First-principles data

SCAN+rVV10 predicts that monoclinic Sn2Pt3SeS9 (space group Cm, #8) has a calculated band gap of 1.3 eV.
PBE0 predicts that orthorhombic PdSrTe (space group Fdd2, #43) has a calculated band gap of 1.3 eV.
DFT (LDA) predicts that a (100)-oriented monoclinic GaIn2Te3 surface (space group C2/m, #12) (6.4 Å slab) has a calculated band gap of 0.0 eV.
HSE12s gives tetragonal CoIrSrB2 (space group I-4m2, #119) a calculated band gap of 0.0 eV.
DFT-HSE06 predicts that PtAgO2 (space group P2/m) has a calculated band gap of 1.7 eV.
DFT-HSE06 predicts that ScPd6Sn2 (space group P-62m) has a calculated band gap of 0.0 eV.
DFT-HSE06 predicts that a (11-20)-oriented trigonal AlCaSiH surface (space group P3m1, #156) (10.3 Å slab) has a calculated band gap of 0.9 eV.
DFT-HSE06 predicts that a (110)-oriented monoclinic Zr6C3O2 surface (space group C2/m, #12) (9.4 Å slab) has a calculated band gap of 0.0 eV.